First-principles data

Compound & Space group & Theory & Remark & Enthalpy of formation [eV/atom] \\
\hline
PdPtCoTe$_{6}$ & P312 & MACE-MPA-0 (machine-learned potential) & - & -0.35 \\
IrMn & P4/mmm & PBEsol & - & -0.22 \\
Al$_{5}$N$_{3}$Sb$_{2}$ & I4/mmm & SOGGA & doubtful: it relaxed to a cell whose proportions differ from the given one's by over 8% & -0.39 \\
Ge$_{2}$Te$_{2}$Se & Cmc2$_{1}$ & PBEsol & - & -0.09 \\
NbWTi2O8 & C222 & PBEsol & - & -2.67 \\
Nb$_{3}$Co$_{2}$PtSi$_{3}$ & P3m1 & LDA & doubtful: it includes the strain energy of another functional's geometry & -0.41 \\
CrPt$_{2}$Cd & P4/mmm & LDA & - & -0.27 \\
Bi$_{2}$Sn$_{3}$P$_{6}$ & R3m & vdW-DF-cx & doubtful: it includes the strain energy of another functional's geometry & 0.03 \\
Ca$_{4}$BiSe$_{2}$Cl & I4/mmm & r2SCAN & - & -1.95 \\
Sb$_{4}$SiSe$_{8}$ & F-43m & PBEsol & - & -0.26 \\
Zr$_{2}$Au$_{4}$Cd$_{3}$ & P-3m1 & PET-MAD-S 1.6 (machine-learned potential) & - & -0.39 \\
La$_{3}$Pt$_{2}$Ge$_{2}$ & Immm & PET-OMat-S (machine-learned potential) & - & -1.00 \\